Within r²SCAN+rVV10, a surface O atom (bonded to Ru, and to Si of the adsorbate; 0.9 Å above the adsorbate-free surface's top heavy atom) beside reacted SiBr4 (split into Br2Si (on O and Ru) and 2 × Br (on Ru)) on Ru(0001), with a quarter layer of O in hcp hollows (2×2) (coverage 0.99 per nm²) (remark: other products may be lower) is found to have a bond length O-Ru of 2.05 Å and a bond length O-Si (to the adsorbate) of 1.62 Å.

SiH3OC(CH3)(CHC(CH3)(O)) adsorbate on the Ni/Si-terminated (111) surface of NiSi was studied in rev-vdW-DF2 (remark: this method missed its lab check on binding energies; a lower, chelated state may have been missed), where its harmonic free energy of adsorption at 10 Pa (200 °C) equals -0.65 eV, its harmonic free energy of adsorption at 10 Pa (300 °C) equals -0.34 eV and its harmonic free energy of adsorption at 10 Pa (400 °C) equals -0.04 eV.

Within r²SCAN+rVV10, the etch reaction LaF3(s) + CH4(g) → LaF2(CH3)(g) + HF(g) of LaF3(s) (space group P-3c1) is found to have an overall reaction energy per atom removed of 7.44 eV.

Within PBEsol, a single Au adatom on 4H-SiC(0001), with one H on each top Si atom (including any reaction with the surface) (remark: the same calculation in r2SCAN+rVV10 missed its lab check; it reacts with the surface, and a lower structure may well be missing) is found to have a binding energy against the free atom (positive if bound) of 1.30 eV.

Within LAK + Boltzmann transport with a constant relaxation time, LuPdAl (space group P-62m) (r2SCAN structure) (remark: the same calculation in r2SCAN missed its lab check on Hall coefficients for a constant mean free path; so anisotropic that a polycrystal's value can lie far from the mean) is found to have an ordinary weak-field Hall coefficient at 295 K (negative if electron-like) (field along a) of 1.85 ×10⁻¹⁰ m³/C, an ordinary weak-field Hall coefficient at 295 K (negative if electron-like) (field along c) of 1.15 ×10⁻¹⁰ m³/C and an ordinary weak-field Hall coefficient at 295 K (negative if electron-like) (averaged over directions) of 1.62 ×10⁻¹⁰ m³/C.

Within PBEsol on HSE06 geometries, Cu_{Si} in α-quartz SiO2 (space group P3221) (charge -2, spin 1/2, about C2 symmetry, nucleus: Si with 4 O at 1.55 to 1.65 Å, 3.12 Å from the atom with the most spin, mean of 2 alike) (remark: the isotropic part lacks core polarization) is found to have an isotropic ²⁹Si hyperfine coupling a of 2.83 MHz and an axial ²⁹Si hyperfine coupling b (A∥ = a + 2b) of 0.73 MHz.

The reaction [C4H11O3P]* + Ru(tmm)(CO)3 → [C4H11O3P]Ru(tmm)(CO)2* + CO (Ru(tmm)(CO)3 = tricarbonyl(trimethylenemethane)ruthenium) at a full inhibitor layer of butylphosphonic acid (bound by BuPO3H2 + OH* → PC4H10O3* + H2O; 4.5 per nm²) on hydroxylated monoclinic ZrO2(-111), with 4.5 bridging OH per nm² (1.33 nm² cell, gas at 10 Pa) was studied in transition-state theory on optB88-vdW//r²SCAN+rVV10 (remark: not checked against measurements; an unconfirmed saddle; the reference layer relaxed to a lower form; the separated products may be too high; with estimated vibrations), where its log10 of the net rate per site in s⁻¹, ignoring competing reactions (150 °C) equals -20.5, its log10 of the net rate per site in s⁻¹, ignoring competing reactions (250 °C) equals -16.5 and its log10 of the net rate per site in s⁻¹, ignoring competing reactions (350 °C) equals -13.8.

Within r²SCAN+rVV10, the reaction Hf-O + HCl → Hf-Cl + H-O of one molecule with one Hf-O bond in vitreous HfSiO4 (at one 2.16 Å bond picked as typical, with the attacked Hf bonded to 7 O, and the leaving O to 1 Si and 2 Hf at angles of 91° and 137° to the bond) (remark: this method missed its lab check on reaction energies; a learned potential made the glass; the search is unsure in glasses with a metal; the attacked bond doesn't fully break) is found to have a free energy of reaction (each gas at 1 bar, 25 °C) of 0.91 eV, a free energy of reaction (each gas at 1 bar, 400 °C) of 1.50 eV and a free energy of reaction (each gas at 1 bar, 900 °C) of 2.26 eV.

Within r²SCAN+rVV10, the reaction SiMe3Cl → C3H8ClSi* + H* (by C-H scission; SiMe3Cl = chlorotrimethylsilane) on bare Mo(110) (1.12 nm² cell) is found to have a C-H distance at the transition state (a bond that the reaction breaks) of 1.47 Å and a lower bound on the transition state's imaginary frequency of 1090 cm-1.

the gas-phase dissociation LaF2 → LaF + F was studied in PBE0-D3(BJ)//ωB97X-D3(BJ) (remark: not checked against measurements), where its bond dissociation energy at 0 K equals 6.53 eV.

Within ωB97M-V/SMD//B3LYP-D4, the oxidation of the germanium model compound GeH(GeH3)(OH)–GeH3 at its Ge–Ge bond with AcOOH in water (3 further explicit waters, etchant at 1 mol/L, multistep oxidation) (remark: this method missed its lab check; in ωB97M-V/SMD it lies below a neighboring minimum, so is no barrier from that side) is found to have a Gibbs energy of the second transition state relative to the separated reactants (2 H transfers, 25 °C) of 78.0 kJ/mol.

Within scalar-relativistic LDA, an isolated Be⁰–Pd⁰ atom pair (lowest electronic state found, relative to the separate atoms) (remark: not checked against measurements) is found to have an interaction energy (0.125 Å apart) of 8468.8 eV, an interaction energy (0.15 Å apart) of 6135.7 eV, an interaction energy (0.2 Å apart) of 3617.7 eV, an interaction energy (0.25 Å apart) of 2331.9 eV, an interaction energy (0.3 Å apart) of 1549.9 eV and an interaction energy (0.35 Å apart) of 1055.4 eV.

Within r²SCAN+rVV10, Co_4 supported on non-terminated Si(100) with a p(2×2) buckled-dimer structure (lowest form found, unreacted with the surface) (remark: this method missed its lab check; an atom lies within the surface; rests on an intact structure that is metastable against reacting with the surface; its magnetic state differs between methods; the flat form isn't level; the reference is hcp Co, though this method puts fcc lower) is found to have an energy per atom relative to the bulk metal of 0.70 eV.

an isolated pair of neutral H and Ta atoms (lowest electronic state found, head-on collision, by centre-of-mass energy) was studied in scalar-relativistic CCSD(T) (remark: not checked against measurements; lacks spin-orbit coupling, which matters here), where its distance of closest approach (at 1 eV) equals 1.220 Å, its distance of closest approach (at 3 eV) equals 1.134 Å, its distance of closest approach (at 10 eV) equals 0.964 Å, its distance of closest approach (at 30 eV) equals 0.761 Å and its distance of closest approach (at 100 eV) equals 0.541 Å.

The reaction AlMe3 → AlMe2* + Me* (AlMe3 = trimethylaluminium) at a full inhibitor layer of butanethiol (bound by BuSH → C4H9S* + ½ H2; 6.1 per nm²), less one molecule per cell, on bare Cu(111) (1.48 nm² cell, gas at 10 Pa) was studied in transition-state theory on r²SCAN+rVV10 (remark: not checked against measurements; from a constrained structure, not a true saddle; the product can fall back, so it assumes a further step that takes 1 s; the top may be a constrained point on the way into the layer; with estimated vibrations), where its log10 of the net rate per site in s⁻¹, ignoring competing reactions (150 °C) equals -10.6, its log10 of the net rate per site in s⁻¹, ignoring competing reactions (250 °C) equals -11.0 and its log10 of the net rate per site in s⁻¹, ignoring competing reactions (350 °C) equals -11.2.

Within HSE06, an undercoordinated Si atom with three Si neighbours near the interface of a La-doped HfO2/SiO2 stack on Si(001) (0.7 Å into the Si from interface 1, the upper (001) face of Si against SiO2) (remark: one site in one model; this method failed its lab check) is found to have a transition level above valence band of Si (0/-1) of 0.88 eV, a transition level below conduction band of Si (0/-1) of 0.25 eV, a transition level above valence band of amorphous SiO2 (0/-1) of 4.80 eV, a transition level below conduction band of amorphous SiO2 (0/-1) of 2.67 eV, a transition level above valence band of amorphous HfO2 (0/-1) of 3.22 eV and a transition level below conduction band of amorphous HfO2 (0/-1) of 2.33 eV.